a mean-field microkinetic model on optB88-vdW//rev-vdW-DF2 (worse than guessing on published processes) run on thermal ALD process for Ti5Si3 with TiF4 as the first precursor and Si2H6 as the second reactant on Si- and Ti-co-terminated Ti5Si3(0001), doses: 10 Pa for 2 s then 100 Pa for 10 s, with 5 s purges (remark: this model missed its lab check; some by-products' volatility is assumed; self-limited growth, off the film's composition; the amount may depend on the film's assumed reach; the outcome rests on a by-product's vapour pressure, which is very unsure) finished: net Si gain per ALD cycle at a substrate temperature of 400 °C = 26 atoms/nm², net Ti gain per ALD cycle at a substrate temperature of 400 °C = 13 atoms/nm²
a mean-field microkinetic model on rev-vdW-DF2 (worse than guessing on published processes) run on thermal AB-cycle ALD of WSi2 (A = W(C6H6)2, B = Si3H8) on Si-terminated tetragonal WSi2(112), doses: 10 Pa for 2 s then 100 Pa for 10 s, with 5 s purges (remark: this model missed its lab check; the model has no sink for the precursor's carbon, so any that stays limits growth; saturation is unsure, as dense layers rebuild the surface; no growth of WSi2; that may be false, as this functional puts deposition too far uphill; the lack of growth may be false, as a ligand can't leave in the model) finished: net Si gain per ALD cycle at a substrate temperature of 100 °C = 0.00 atoms/nm², net W gain per ALD cycle at a substrate temperature of 100 °C = 0.00 atoms/nm²